In2O6Zn3 in R3m, (0001)-plane biaxial strain: +1.5%
functional: r2SCAN0
volume: 12.7 Å³/atom